DFT results

Crystal	Symmetry	Theory	Result
Lu2Sn2O7	Fd-3m	r2SCAN meta-GGA	minimum eigenvalue of the hole effective-mass tensor 1.91 m0; effective hole mass m_h* along the direction of largest mass 1.91 m0; hole DOS mass 4.76 m0; energy separation to the next band at the valence band maximum 0.00 eV; smallest energy separation to the next band among states near the valence band maximum 0.00 eV; magnitude of the exchange splitting of the valence band edge 0.00 eV
rhombohedral Ni3Be2O8	R-3m, rhombohedral	r2SCAN+U+rVV10	minimum eigenvalue of the hole effective-mass tensor 3.33 m0; effective hole mass m_h* along the direction of largest mass 9.46 m0; magnitude of the exchange splitting of the valence band edge 0.00 eV; energy separation to the next band at the valence band maximum 0.26 eV
Zn4In2As3I5	Pmm2	r2SCAN meta-GGA	minimum eigenvalue of the hole effective-mass tensor 0.09 m0; hole DOS mass 0.68 m0; energy separation to the next band at the valence band maximum 0.73 eV; smallest energy separation to the next band among states near the valence band maximum 0.65 eV; magnitude of the exchange splitting of the valence band edge 0.00 eV
pyrochlore Sn2Dy2O7	-	r2SCAN meta-GGA	minimum eigenvalue of the hole effective-mass tensor 1.85 m0; effective hole mass m_h* along the direction of largest mass 1.85 m0; hole DOS mass 4.45 m0; energy separation to the next band at the valence band maximum 0.00 eV; smallest energy separation to the next band among states near the valence band maximum 0.00 eV; magnitude of the exchange splitting of the valence band edge 0.00 eV
tetragonal Sr4Sb2Se	I-42d, tetragonal	r2SCAN+rVV10	minimum eigenvalue of the hole effective-mass tensor 0.51 m0; effective hole mass m_h* along the direction of largest mass 0.74 m0; hole DOS mass 1.03 m0; energy separation to the next band at the valence band maximum 0.00 eV; smallest energy separation to the next band among states near the valence band maximum 0.00 eV; magnitude of the exchange splitting of the valence band edge 0.00 eV
rhombohedral NiMgO3	R-3, rhombohedral	r2SCAN+U+rVV10	minimum eigenvalue of the hole effective-mass tensor 4.52 m0; effective hole mass m_h* along the direction of largest mass 5.56 m0; magnitude of the exchange splitting of the valence band edge 0.00 eV; energy separation to the next band at the valence band maximum 0.22 eV
LiZnInAsP	Pmm2	r2SCAN meta-GGA	minimum eigenvalue of the hole effective-mass tensor 0.10 m0; effective hole mass m_h* along the direction of largest mass 3.47 m0; hole DOS mass 0.53 m0; energy separation to the next band at the valence band maximum 0.20 eV; smallest energy separation to the next band among states near the valence band maximum 0.12 eV; magnitude of the exchange splitting of the valence band edge 0.00 eV